Computed values

Within r²SCAN, KCr2SbO6 [P6322] is found to have a magnetic moment per atom of 0.0 μB per atom.
Within r²SCAN, RbZn₃Sb₃ [Fmmm] is found to have a magnetic moment per atom of 0.0 μB per atom.
AgYS₂ [Fd3̄m] was studied in r²SCAN, where its crystal density equals 5.00 g/cm3, its decomposition energy (negative if stable) equals 44 meV atom⁻¹ and its crystal binding energy relative to isolated atoms equals 4.75 eV per atom.
AuUS [P4/nmm] was studied in GGA-PBE, where its crystal density equals 12.33 g/cm3, its decomposition energy (negative if stable) equals 62 meV atom⁻¹, its crystal binding energy relative to isolated atoms equals 4.99 eV per atom and its electronic density of states at the Fermi level N(EF) equals 1.54 per eV per atom.